Simulation summary

compound; space group; method; result
PmP₂O₆Br; P2₁; r²SCAN+rVV10; "density 3.90 g/cm³; energy above competing phases 34 meV/atom"
Ti₂VAl; Fm3̄m; DFT (r2SCAN); "density 4.51 g/cm³; cohesive energy 4.67 eV/atom; states at Fermi level 0.536 per eV per atom"